Simulation summary

With DFT (PBEsol), we obtain for the tetragonal NiSiZr (0 0 1) surface in I4/mmm (6.5 Å thin film) an electronic DOS in a window of about ±0.2 eV centered on the Fermi energy of 1.471 states/eV per atom. Calculations on the orthorhombic Ni₂W (1 1 0) surface in Immm (4.2 Å thin film) with WC yield a work function Φ of 4.8 eV. Calculations on neutral Se on the Ga site (site 3 of 4) in monoclinic Ga₄In₄SeTe₇ in Pm (periodic cell with 32 atoms) with DFT-LDA yield a calculated E_LUMO − E_HOMO of 0.000 eV. Calculations on substitutional Si on the As site in rhombohedral AsP₃ in R3m (site fraction 1/16) with SevenNet-l3i5 (machine-learned potential) (remark: doubtful: it includes the strain energy of another functional's geometry) yield a substitution energy of 0.2 eV.